First-principles data

[B3LYP-D4/C-PCM with no outer waters] Pb(C2H4NO2)(H2O)3⁺ (aq), roughly square pyramidal, singlet, ligand bound by 1 amine N and 1 carboxyl O; ligand, in any protonation state: glycinate: bond length from Pb to the ligand's carboxyl O = 2.424 Å, bond length from Pb to the ligand's amine N = 2.471 Å, shortest bond length from Pb to water = 2.632 Å, longest bond length from Pb to water = 2.709 Å